Simulation summary

- orthorhombic Cu₂O₃Si [Cmc2₁, no. 36], (110)-oriented surface, 14.0 Å film: GAM ionization potential 5.87 eV
- Cs2UO4 [I4/mmm], (100) surface, 10.9 Å film: HSE06 calculated band gap 2.93 eV
- cubic NbO₆Pb₂Ti [Fm-3m, no. 225], aluminum-for-lead substitution, 1 in 8: PBEsol+DMFT highest long-lived on-site d-electron moment in the paramagnetic (PM) phase 0.150 μ_B, instantaneous d-shell moment (maximum over sites) 1.416 μ_B
- LiLa2RuO6 [C2/m], Re substituting for Ru, 1 in 4: PBEsol0 (remark: not the ground state; doubtful) calculated maximum bandgap in the neighbourhood of the Fermi energy 0.785 eV, calculated HOMO-LUMO gap 0.000 eV, total magnetic moment per cell 7 μ_B, highest spin magnetic moment among all atomic sites 1.990 μ_B
- trigonal Ba₃FeNb₂O₉ [P-3m1, no. 164], titanium-for-niobium substitution, 1 in 6: r²SCAN density of states within about 0.4 eV of the Fermi energy 0.110 states/eV per atom, spin polarization near E_F -99.96 %, total magnetic moment per cell 13 μ_B, highest spin magnetic moment among all atomic sites 3.818 μ_B
- hexagonal bismuth (Bi) [P6₃/mmc, no. 194]: LDA (remark: doubtful: the k-mesh, or the interpolation on it, may be too coarse) density of states within about 0.2 eV of the Fermi energy 0.442 states/eV per atom, Fermi-surface average of v_F 2.722 10⁵ m/s
- trigonal GaNi₄SbZr₂ [P-3m1, no. 164]: MACE-MPA-0 (machine-learned potential) V/N 15.4 Å^3/atom
- rhombohedral C₇Nb₃Ta₂V₂ [R3m, no. 160], germanium-for-carbon substitution (site 6 of 7), 4.76% Ge: HSE06 density of states within about 0.4 eV of the Fermi energy 0.336 states/eV per atom
- monoclinic AlBi₂O₆Sc [P2₁/c, no. 14], (010)-oriented surface, 11.2 Å film: HISS electron affinity χ 2.77 eV
- tetragonal CoCuFe₂N [P4/mmm, no. 123], carbon-for-nitrogen substitution, 1 in 8: PBEsol density of states within about 0.4 eV of the Fermi energy 0.973 states/eV per atom, spin polarization near E_F -25.59 %, total magnetic moment per cell 34.26 μ_B, highest spin magnetic moment among all atomic sites 1.691 μ_B
- Pt2NiCu3 [C2/m], (100) surface, 7.8 Å film: HSE12s calculated band gap 0.00 eV
- monoclinic NpO₅Se [P2₁/m, no. 11], freestanding sheet, 2 layers: MACE-MPA-0+D3(BJ) (machine-learned potential) cleaving energy 0.50 J/m2
- Cd3STe2 [P3m1], (11-20) surface, 8.9 Å film: HSE06 calculated minimum vertical band gap 2.200 eV
- rhombohedral LaPSZn [R-3m, no. 166]: HSE06 V/N 23.3 Å^3/atom
- tetragonal CeRh₂Sn₂ [P4/nmm, no. 129], (100)-oriented surface, 4.4 Å film: PBEsol γ_surf 0.93 J/m2
- CaZnSn [F-43m], Ga substituting for Sn, 1 in 8: r²SCAN density of states within about 0.4 eV of the Fermi energy 0.164 states/eV per atom
- theta-tantalum nitride, titanium-for-tantalum substitution, 1 in 18: r²SCAN cell parameter a 2.933 Å, c 2.876 Å, average of the 6 shortest interatomic distances from the doping site 2.224 Å, volume change per atom -0.468 %
- orthorhombic CdMg₂Se₂Te [Cmc2₁, no. 36], (100)-oriented surface, 6.5 Å film: PBEsol γ_surf 0.45 J/m2
- orthorhombic Al₃Ga₂In₂Sb₇ [Imm2, no. 44], cadmium-for-aluminum substitution (site 1 of 2), 1 in 6: HSE06 substitution energy E_sub 0.94 eV
- rhombohedral Co₃IrNi [R3m, no. 160], (11-20)-oriented surface, 5.1 Å film: PBEsol net spin moment 1.25 μ_B/atom
- 2H-zinc selenide, antimony-for-selenium substitution, 1 in 18: r²SCAN cell parameter a 4.007 Å, c 6.633 Å, average of the 4 shortest interatomic distances from the doping site 2.573 Å, volume change per atom 1.305 %
- ScZrPtPd, (110) film, about 9 Å thick, with Ni for the outermost Pd: PBEsol density of states within about 0.2 eV of the Fermi energy 0.828 states/eV per atom
- trigonal Co₂NiSi₄Ti₂ [P-3m1, no. 164], (11-20)-oriented surface, 5.7 Å film: HISS density of states within about 0.2 eV of the Fermi energy 0.313 states/eV per atom
- SrRuSi2 [P21/m], (010) surface, 8.1 Å film: HSE12s density of states within about 0.2 eV of the Fermi energy 0.498 states/eV per atom